We ran LDA on r2SCAN+rVV10 geometries on a free-standing (001) slab of monoclinic (P21/c) HfO2 with 6 cation layers (2×1 cell, bare, doped with 1 La for Hf and 1 interstitial H per 53 Å² cell, dopants in the outermost cation layer) (remark: the same calculation in r2SCAN+rVV10 missed its lab check) and found that its segregation energy from the film's middle (negative if favorable) is -3.477 eV per La.